crystal	symmetry	case	functional	remark	substitution energy E_sub [eV]
GeSb₂Te₄	R3̄m	Br_Te (next to 3 Sb and 3 Te), 1 in every 16 substituted	PET-OMat-S (machine-learned potential)	-	-0.25
AlGa₄InP₆	P3m1	Fe_Ga (site 1 of 4), 1 in every 12 substituted	MACE-MPA-0 (machine-learned potential)	-	1.44
pyrite-type CdS2	Pa-3	Se substituting for S, 1 in 16	SevenNet-l3i5 (machine-learned potential)	-	0.03
rock-salt BaS	-	As_S, 1 in every 16 substituted	PET-OMat-S (machine-learned potential)	-	2.84
ordered Ga₀.₄Al₀.₆As₀.₈Sb₀.₂	Cm	Cd_Ga (site 1 of 2), 1 in every 6 substituted	revPBE	doubtful: it includes the strain energy of another functional's geometry	0.83
InB2N3	P3m1	Ge substituting for In (site 2 of 2), 1 in 8	MACE-MPA-0 (machine-learned potential)	-	-2.21
Ge₂PBr	-	Se_Br in a sheet, 1 in every 8 substituted	PET-OMat-S (machine-learned potential)	-	0.57
rock-salt PbSe	Fm3̄m	Au_Pb, 1 in every 16 substituted	DFT-PBE	-	2.31
ordered In₀.₅Ga₀.₅As₀.₅Sb₀.₅	P3m1	Si_Ga, 1 in every 9 substituted	DFT-PBEsol	-	1.14
rhombohedral NbLiO₃	R3c	Na_Li, 1 in every 8 substituted	DFT-PBE	-	0.70
zinc-blende Si₀.₅Ge₀.₅	F4̄3m	Sb_Si, 1 in every 16 substituted	PW91	doubtful: it includes the strain energy of another functional's geometry	1.06
Sn₄AuPt	R3̄m	Pb_Sn (10-fold site), 1 in every 16 substituted	PET-MAD-S 1.6 (machine-learned potential)	-	0.15